DFT results

Task: estimate the PET-OMAD-S (machine-learned potential) result for hexagonal CHf₃N₂ (space group P-62m, No. 189).
Answer: V/N 12 Å³/atom

Task: estimate the r2SCAN result for MnGaGe (space group P4/nmm) (-1.6% uniaxial strain along [100]).
Answer: V/N 16 Å³/atom

Task: estimate the HSE06 result for rhombohedral ordered In₀.₄Ga₀.₆As₀.₆Sb₀.₄ (space group R3m, No. 160).
Answer: V/N 28 Å³/atom

Task: estimate the r2SCAN result for cubic CuHfNi₄ (space group F-43m, No. 216).
Answer: V/N 12 Å³/atom

Task: estimate the PBEsol result for tetragonal ordered Hf₀.₅Zr₁.₅Pd (space group P4mm, No. 99) (at 2 GPa).
Answer: V/N 19 Å³/atom

Q: What does HSE06 give for rhombohedral BBr₂CsMgO₃Zn (space group R3, No. 146)?
A: The V/N is 25 Å³/atom.

Q: What does SevenNet-0 (machine-learned potential) give for cubic AlIrMnTa (space group F-43m, No. 216)?
A: The V/N is 14 Å³/atom.

Q: What does r2SCAN give for trigonal AgAl₃IrMo₃ (space group P3m1, No. 156)?
A: The V/N is 16 Å³/atom.

Q: What does PBEsol give for Ag3InGa2S6 (space group C2/m) (remark: doubtful: it relaxed to a cell whose proportions differ from the given one's by over 8%)?
A: The V/N is 21 Å³/atom.

Task: estimate the OFR2 result for tetragonal AgCoCuTi (space group P4mm, No. 99) (at 8 GPa).
Answer: V/N 13 Å³/atom

Task: estimate the PET-OMAD-S (machine-learned potential) result for tetragonal ordered MgTe₀.₅Se₀.₅ (space group P-4m2, No. 115).
Answer: V/N 30 Å³/atom

Task: estimate the PET-OMAD-S (machine-learned potential) result for orthorhombic CNTaV₃ (space group Imm2, No. 44).
Answer: V/N 12 Å³/atom

Q: What does CHGNet 0.3.0 (machine-learned potential) give for monoclinic GeO₈SrV₂ (space group C2/m, No. 12)?
A: The V/N is 15 Å³/atom.

Q: What does r2SCAN+rVV10 give for trigonal Se₃SnTe₃Zr₂ (space group P3m1, No. 156)?
A: The V/N is 29 Å³/atom.

Task: estimate the PBEsol result for triclinic AsCl₃FRb (space group P1, No. 1).
Answer: V/N 30 Å³/atom

Task: estimate the r2SCAN result for trigonal O₆PbRuTe (space group P312, No. 149) (-1% biaxial strain in the (0001) plane).
Answer: V/N 14 Å³/atom